{"compound": "gas-phase dissociative electron attachment e⁻ + CoCl2(SMe2) → CoCl2⁻ + Me2S", "method": "B2GP-PLYP-D3(BJ)//ωB97X-D3(BJ)", "remark": "not checked against measurements; spin-contaminated", "reaction threshold energy from thermochemistry at 0 K [eV]": -1.68}
{"compound": "gas-phase EI fragmentation TaO(NH2) + e⁻ → [Ta(NH2)]⁺ + O + 2e⁻", "method": "CCSD(T)//ωB97X-D3(BJ)", "remark": "not checked against measurements; a large triples correction; a ground state's spin is unsure", "reaction threshold energy from thermochemistry at 0 K [eV]": 15.13}